| Crystal | Symmetry | System | Theory | Result |
|---|---|---|---|---|
| AsAlO3 | No. 160 | external pressure of 3 GPa | GGA-PBE | cell length a 5.325 angstrom; c lattice constant 6.930 angstrom; D_calc 4.388 g cm⁻³; average nearest-neighbor distance ⟨d_NN⟩ 1.851 angstrom; d_min(O–first shell) 1.848 angstrom; longest O–neighbour distance in the first coordination sphere 2.044 angstrom |
| Al3Pt2 | No. 164 | - | MACE-MPA-0 (machine-learned potential) | mean atomic volume 16 Å3/atom |